Computed values

Within transition-state theory on optB88-vdW//r2SCAN+rVV10 (no better than guessing on published processes), the initial uptake of dicarbonyl(methylcyclopentadienyl)(nitrosyl)molybdenum with no inhibitor on clean Ru(0001) surface versus an a-SiO2 surface with 4.1 OH groups per nm² (precursor pressure at the surface 10 Pa) (remark: r2SCAN+rVV10 missed its lab check on sticking probabilities; first steps on ideal surfaces, not a film's selectivity; one patch of a glass that a learned potential made; the slab has a lower form; this approach missed its lab check on selectivity; uptake on Ru(0001) may be too high) is found to have a decadic logarithm of the uptake rate ratio r(Ru(0001))/r(SiO2) at 250 °C of 9.9 and a decadic logarithm of the uptake rate ratio r(Ru(0001))/r(SiO2) at 350 °C of 9.1.